First-principles data

| Crystal | Space group | Case | Functional | Remark | Result |
|---|---|---|---|---|---|
| HfPt6Ga | P4/mmm | - | DFT (r2SCAN) | - | density of states within about 0.4 eV of the Fermi energy 0.470 states/eV per atom |
| Rh2Ga5 | C2/c | - | HISS | - | density of states within about 0.4 eV of the Fermi energy 0.170 states/eV per atom |
| PdSeS | P3m1 | - | N12-SX | - | density of states within about 0.4 eV of the Fermi energy 0.180 states/eV per atom |
| SrGeS3 | Pm-3m | - | DFT (PBEsol) | - | density of states within about 0.4 eV of the Fermi energy 0.479 states/eV per atom; G_Hill 33.75 GPa; polycrystalline Young's modulus (Hill) 87.14 GPa; elastic modulus C11 133.5 GPa; elastic modulus C12 37.54 GPa; elastic modulus C44 26.58 GPa |
| TiNi5Si | P4/mmm | - | hybrid DFT (HSE06) | - | density of states within about 0.4 eV of the Fermi energy 0.244 states/eV per atom |
| Y2PtSi3 | P6/mmm | Ti substituting for Y (next to 12 Si), 1 in 8 | hybrid DFT (HSE06) | - | density of states within about 0.4 eV of the Fermi energy 0.256 states/eV per atom |
| MnPd3 | P6_3/mmc | neutral O in an interstitial position, 24 atoms/cell | DFT (r2SCAN) | - | density of states within about 0.4 eV of the Fermi energy 0.725 states/eV per atom; spin polarisation of the electronic states near the Fermi level -10.86 %; total spin magnetic moment of the cell 29.43 μ_B; maximum local spin moment 4.258 μ_B |
| Hf3AlCN | P-3m1 | Si atom occupying a C lattice site, 1-in-8 replacement | SG4 | doubtful: the average over energy may be far from the value at the Fermi level itself, and can even change the other way | density of states within about 0.4 eV of the Fermi energy 0.360 states/eV per atom |
| W | Im-3m | substitutional Al impurity, 1-in-32 replacement | DFT (r2SCAN) | - | density of states within about 0.4 eV of the Fermi energy 0.383 states/eV per atom |
| Ti6CoSb2 | P-62m | neutral Sb vacancy, 27-atom cell | r2SCAN+rVV10 | - | density of states within about 0.4 eV of the Fermi energy 1.072 states/eV per atom |
| Ca2La2Ag8Si7Ge | Imma | far pair | r2SCAN+SOC | - | density of states within about 0.4 eV of the Fermi energy 0.268 states/eV per atom |
| Mg3Y3RhAgCu | P3 | neutral N in an interstitial position, 27 atoms/cell | BLYP | - | density of states within about 0.4 eV of the Fermi energy 0.693 states/eV per atom |
| SrAuBi | F-43m | - | r2SCAN+rVV10 | - | density of states within about 0.4 eV of the Fermi energy 0.121 states/eV per atom |
| ordered Ba0.5Sr1.5LaO3 | C2 | - | hybrid DFT (HSE06) | - | density of states within about 0.4 eV of the Fermi energy 0.224 states/eV per atom |
| Ag5Cu6Al | Cm | neutral Ag antisite on the Cu site (site 1 of 6), 36 atoms/cell | hybrid DFT (HSE06) | doubtful | density of states within about 0.4 eV of the Fermi energy 0.212 states/eV per atom |
| Mg3RhAl3Si2 | P31m | neutral B in an interstitial position, 54 atoms/cell | HSEsol | - | density of states within about 0.4 eV of the Fermi energy 0.260 states/eV per atom |
| L12 TaCo3 | Pm-3m | - | r2SCAN+SOC | - | density of states within about 0.4 eV of the Fermi energy 0.801 states/eV per atom |
| Ti3Cr3CN5 | P3m1 | - | hybrid DFT (HSE06) | not the ground state | density of states within about 0.4 eV of the Fermi energy 0.151 states/eV per atom; spin polarisation of the electronic states near the Fermi level -15.29 %; maximum local spin moment 2.656 μ_B |
| Ti2TaRu4Al | R3m | neutral vacancy on the Ta sublattice, 32 atoms/cell | HSE12 | - | density of states within about 0.4 eV of the Fermi energy 0.338 states/eV per atom |
| Np2Se5 | P4_2/nmc | Sb atom occupying a Se lattice site (4-fold site), dopant: Sb, 5% | DFT (LDA) | - | density of states within about 0.4 eV of the Fermi energy 1.933 states/eV per atom; spin polarisation of the electronic states near the Fermi level 86.08 %; total spin magnetic moment of the cell 25.05 μ_B; maximum local spin moment 3.233 μ_B |
| Ce5Fe2B6 | R-3m | - | optB86b-vdW | doubtful: this method may have relaxed the cell to another structure than the given one | density of states within about 0.4 eV of the Fermi energy 1.134 states/eV per atom |
| TiCoNi2Al4 | P4/mmm | Mg substituting for Ti, 1 in 4 | r2SCAN+SOC | - | density of states within about 0.4 eV of the Fermi energy 0.499 states/eV per atom |
| MnSbTe | - | two-dimensional crystal | DFT (r2SCAN) | - | density of states within about 0.4 eV of the Fermi energy 0.441 states/eV per atom; spin polarisation of the electronic states near the Fermi level 13.32 %; maximum local spin moment 3.521 μ_B |
| Hf3Ti2W | Cmmm | - | WC | - | density of states within about 0.4 eV of the Fermi energy 1.479 states/eV per atom |